First-principles data

Ru(C$_{6}$H$_{6}$)(TMM)/NH$_{3}$ process for thermal ALD of Ru on Ru(0001), doses: 10 Pa for 2 s then 100 Pa for 10 s, with 5 s purges, tmm: trimethylenemethane; a mean-field microkinetic model on optB88-vdW//rev-vdW-DF2 (worse than guessing on published processes) (remark: this model missed its lab check; the model has no sink for the precursor's carbon, so any that stays limits growth; no growth of Ru, with solid C favoured; that may be false, as this functional puts deposition too far uphill); net Ru GPC at 100 °C: 0.00 atoms/nm²; net Ru GPC at 200 °C: 0.00 atoms/nm²; net Ru GPC at 300 °C: 0.00 atoms/nm²